Computed values

TiTe5 (space group Cmcm), 2D sheet, 2-layer
functional: rVV10
cleavage energy: 0.36 J/m²

SrH2S2 (space group P-3m1), 2D sheet, 2-layer
functional: BEEF-vdW
cleavage energy: 0.16 J/m²

AuPS2 (space group Pm), sheet, 1 layer
functional: r2SCAN+D3(BJ)
cleavage energy: 0.37 J/m²

BSe (space group P-3m1), 2D sheet, 3-layer
functional: r2SCAN+D4
cleavage energy: 0.22 J/m²

GaSeF (space group Pnnm), sheet, 1 layer
functional: SevenNet-l3i5+D3(BJ) (machine-learned potential)
cleavage energy: 0.34 J/m²

La2GeI2 (space group R-3m), 2D sheet, 1L nanosheet
functional: PET-MAD-S 1.6+D3(BJ) (machine-learned potential)
cleavage energy: 0.20 J/m²

V2MoS6 (space group C2/m), 2D sheet, 2-layer
functional: rVV10
cleavage energy: 0.50 J/m²

RhTeBr (space group P3m1), sheet, 3 layers
functional: rVV10
cleavage energy: 0.52 J/m²